DFT results

## monoclinic HfO<sub>2</sub>, Ca<sub>Hf</sub>-W<sub>Hf</sub> pair, charge -1, spin 1/2, about C1 symmetry, nucleus: Ca with 7 O at 2.20 to 2.41 Å, part of the defect, 3.28 Å from the atom with the most spin
HSE06 results
remark: the isotropic part lacks core polarization
⁴³Ca Fermi contact coupling: -2.23 MHz
anisotropic ⁴³Ca hyperfine constant b (A∥ = a + 2b): -0.27 MHz

## β-Ga2O3 (C2/m), Ca on Ga's site next to In on Ga's site, charge 0, spin 1/2, on the Ga site with 6 O at a mean 2.00 Å and the Ga site with 6 O at a mean 2.00 Å, about C1 symmetry, nucleus: Ca with 6 O at 2.14 to 2.32 Å, part of the defect, 2.32 Å from the atom with the most spin
DD-PBE0 on HSE06 geometries results
remark: the isotropic part lacks core polarization
⁴³Ca Fermi contact coupling: 2.17 MHz
anisotropic ⁴³Ca hyperfine constant b (A∥ = a + 2b): -0.44 MHz